Calculated properties

* monoclinic HfO2 (P21/c), S on O's site next to Sn on Hf's site, charge +1, spin 1/2, on the O site with 3 Hf at a mean 2.08 Å, about C1 symmetry, nucleus: O with 3 Hf at 2.08 to 2.14 Å, 2.97 Å from the atom with the most spin: DD-PBE0 on HSE06 geometries (remark: this charge is never the stable one) isotropic ¹⁷O hyperfine coupling a -6.75 MHz, axial ¹⁷O hyperfine coupling b (A∥ = a + 2b) -4.71 MHz, quadrupole coupling eQVzz/h of ¹⁷O 1.88 MHz, net spin on the atom (in its Voronoi cell) 0.031 electrons
* rutile GeO2 (P42/mnm), W migration by the vacancy mechanism, path: the lowest for long-range travel along one line, on Ge's site, paired with a vacancy of Ge, charge -2: DFT-PBEsol (remark: not checked against measurements) migration barrier 4.32 eV, migration volume (positive if pressure raises the barrier) 7.7 Å³, slope of the migration barrier with tensile biaxial strain in the (001) plane -125 meV/%, slope of the migration barrier with tensile strain under uniaxial stress along [100] -31 meV/%
* GeSe glass, one Ar atom: transition-state theory on r2SCAN on r2SCAN+rVV10 geometries (remark: not checked against measurements; a learned potential made the glass; uncertain by an order of magnitude or more; a real film may be far more permeable; in some cells the top is approximate, as no saddle converged, or what the saddle joins is unconfirmed, or the barrier is only a lower bound for its path, or a lower path may be missing) log10 of the permeability in mol/(m s Pa) (dilute gas, 25 °C, median over 5 cells) -44.1, log10 of the permeability in mol/(m s Pa) (dilute gas, 200 °C, median over 5 cells) -32.9, log10 of the permeability in mol/(m s Pa) (dilute gas, 400 °C, median over 5 cells) -27.2
* reaction Rh(acac)(cod)* → Rh(acac)* + cod* on Rh(211) precovered with 7.9 O per nm², 1.78 nm² cell, acac: acetylacetonate, cod: 1,5-cyclooctadiene: harmonic transition-state theory on RPBE//rev-vdW-DF2 (remark: the surface itself rearranges; DFT didn't follow the whole path; may be too fast, as any rise to the separated fragments isn't counted; the reactant is unbound in this method, so this means little) log10 of the forward rate constant in s⁻¹ (200 °C) -1.2, log10 of the forward rate constant in s⁻¹ (300 °C) 1.5, log10 of the forward rate constant in s⁻¹ (400 °C) 3.3